Simulation summary

Compound & Space group & Functional & Elastic constant C33 [GPa] & Elastic constant C44 [GPa] & Poisson's ratio (Hill average) & Longitudinal speed of sound in a polycrystal [km/s] & Transverse speed of sound in a polycrystal [km/s] & Elastic Debye temperature [K] \\
\hline
La$_4$Zn$_3$ & R-3 & DFT (PBEsol) & 79.92 & 13.91 & 0.345 & 3.139 & 1.528 & 172.8 \\
Sr4RhAg3 & R-3m & HSE06 hybrid DFT & 56.51 & 16.88 & 0.295 & 3.031 & 1.635 & 177.1 \\